DFT-PBE predicts that the V_W⁰ defect in W (tungsten) (32-atom supercell) has a mean radial displacement of the defect's first coordination shell (positive outward) of -0.022 Å and a maximum host-atom displacement of 0.025 Å. DFT-PBEsol gives a (110)-oriented surface of Fe₂PtCo in Pmmm (slab thickness = 6.3 Å) a work function of 5.04 eV.